DFT results

Hf4Ru5Li [#123], on the lattice of Hf4Ru5Zn
functional: r2SCAN+SOC
remark: doubtful: the average over energy may be far from the value at the Fermi level itself, and can even change the other way
average DOS within approximately ±0.2 eV of the Fermi level: 0.600 states/eV per atom

C2H6Zn [#14]
functional: evGW@r2SCAN
calculated electronic band gap: 7.59 eV

GaS [#166]
functional: rSCAN
direction-averaged hole mass m_h (harmonic mean): 0.521 m_0

Fe3Cu [#221]
functional: DFT (r2SCAN)
remark: doubtful
lowest zone-center optical phonon frequency (negative if imaginary): 178.7 1/cm